Crystal & Space group & System & Functional & Ionisation energy [eV] \\
\hline
GaAl4P5 & R3m & (11-20) surface, 7.7 Å film & DFT (r2SCAN) & 5.96 \\